boron nitride (BN) [P6̄m2], at 1.5 GPa
functional: GFN1-xTB (tight binding)
softest optical mode frequency at q = 0 (negative if unstable): 21.89 cm⁻¹

In₄NPAs₂ [P4̄2m]
functional: GFN1-xTB (tight binding)
softest optical mode frequency at q = 0 (negative if unstable): 19.81 cm⁻¹

Al₂GaP₂N [P3m1]
functional: MACE-MPA-0 (machine-learned potential)
softest optical mode frequency at q = 0 (negative if unstable): 92.14 cm⁻¹

In₃PAs₂ [P3m1], +1% uniaxial deformation along [0001]
functional: PET-OMat-S (machine-learned potential)
softest optical mode frequency at q = 0 (negative if unstable): 40.50 cm⁻¹

spinel CdY₂S₄ [Fd3̄m], at 1 GPa
functional: r²SCAN+D3(BJ)-ATM
softest optical mode frequency at q = 0 (negative if unstable): 56.90 cm⁻¹
mean clamped-ion dielectric constant: 5.576
polarization-averaged long-wavelength refractive index: 2.361
Δn (n_e − n_o): 0.000

HfZr3O8 [Immm]
functional: PBE
softest optical mode frequency at q = 0 (negative if unstable): 72.68 cm⁻¹

Mo₃WS₅Se₃ [Pm], +2% uniaxial deformation along [010]
functional: PBE+D3(BJ)
softest optical mode frequency at q = 0 (negative if unstable): 30.30 cm⁻¹
mean clamped-ion dielectric constant: 13.12
polarization-averaged long-wavelength refractive index: 3.623

ZnMgTe₂ [P3m1]
functional: PET-OMAD-S (machine-learned potential)
softest optical mode frequency at q = 0 (negative if unstable): 36.70 cm⁻¹

Zr₃Hf₂O₁₀ [I4/mmm]
functional: PBEsol
softest optical mode frequency at q = 0 (negative if unstable): 68.07 cm⁻¹

ZnMgO₂ [R3̄m], +0.5% uniaxial deformation along [112̄0]
functional: MACE-MPA-0 (machine-learned potential)
softest optical mode frequency at q = 0 (negative if unstable): 102.8 cm⁻¹

AlGaSb₂ [P3m1]
functional: PBE
softest optical mode frequency at q = 0 (negative if unstable): 43.79 cm⁻¹

Au2Ag3Cu3 [P4mm]
functional: PET-MAD-S 1.6 (machine-learned potential)
softest optical mode frequency at q = 0 (negative if unstable): 71.50 cm⁻¹

BaCdPF [P4/nmm]
functional: PBE
softest optical mode frequency at q = 0 (negative if unstable): 51.52 cm⁻¹

rock-salt TiN [Fm-3m], +2.25% biaxial strain in the (001) plane
functional: PBE
softest optical mode frequency at q = 0 (negative if unstable): 438.5 cm⁻¹

Sc2O3 [P-3m1]
functional: PBE
softest optical mode frequency at q = 0 (negative if unstable): 176.9 cm⁻¹
mean clamped-ion dielectric constant: 5.152
observed: Sc2O3 (Ia-3): electronic permittivity = 4 (from n squared)

Zr₂LaNaO₆ [I4̄2m]
functional: SevenNet-0 (machine-learned potential)
softest optical mode frequency at q = 0 (negative if unstable): -131.7 cm⁻¹